HSE gives Sc_Si-Cᵢ in 4H-carborundum (4H polytype, charge 0, spin 1/2, on the quasi-cubic site of Si, about Cs symmetry, nucleus: C with 1 C at 1.29 Å, 1 Si at 1.75 Å and 1 Sc at 2.18 Å, part of the defect, 1.29 Å from the atom with the most spin) an isotropic ¹³C hyperfine coupling a of 23.9 MHz, an axial ¹³C hyperfine coupling b (A∥ = a + 2b) of 22.8 MHz, a net spin on the atom (in its Voronoi cell) of 0.227 electrons, a net s spin on the atom (in its PAW sphere) of 0.007 electrons and a net p spin on the atom (in its PAW sphere) of 0.107 electrons.